DFT results

Within LAK ΔSCF on r2SCAN geometries, an In atom (with a share of the trapped electrons; neighbours O at 2.13, 2.14 and 2.15 Å; nearest metal Ga at 2.64 Å; 2.62 Å from the defect) at interstitial H (charge -1; as a hydroxyl; nearest metals Zn at 2.5 Å, Ga at 2.5 Å, In at 2.6 Å, In at 2.7 Å and Zn at 3.0 Å) in underdense amorphous InGaZnO$_4$ of density 5.24 g/cm³ (remark: not checked against measurements; a learned potential made the glass; metals trap two of the electrons, and in HSE06 such forms are almost never as stable as charge +1; includes a lasting rearrangement of the glass; without the cell's charged background, about 0.2 eV higher per unit of positive charge) is found to have an indium 3d core-level binding energy minus its mean value in the film without defects of -0.06 eV.